First-principles data

r2SCAN+rVV10 run on C₁₂H₈Ag₂FeN₈ (space group C2/c, no. 15) finished: 4d orbital population per Ag atom (occupied states) = 9.7, mean energy of the filled silver 4d states measured from the valence band edge = -3.15 eV, 3d orbital population per Fe atom (occupied states) = 6.5, mean energy of the filled iron 3d states measured from the valence band edge = -1.02 eV, 2p orbital population per C atom (occupied states) = 2.5, mean energy of the filled carbon 2p states measured from the valence band edge = -5.50 eV
r²SCAN run on Ca6Ir2Ag (space group Immm) finished: DOS at the Fermi level (SOC included) = 0.53 per eV per atom